DFT results

GGA-PBE run on antiperovskite Sr3SnO in Pm-3m finished: formation energy = -1.51 eV per atom
r²SCAN run on Cs1 Pb1 Rh3 S2 in #166 finished: density = 6.36 g/cm³, cohesive energy = 4.13 eV/atom, states at Fermi level = 0.59 per eV per atom
GGA-PBE run on Co2 Pt5 Sn1 in #123 finished: volume = 15.2 Å³ per atom
r²SCAN+rVV10 run on Br6 In1 Li3 in #15 finished: density = 4.16 g/cm³, energy above competing phases = 3 meV/atom, cohesive energy = 3.08 eV/atom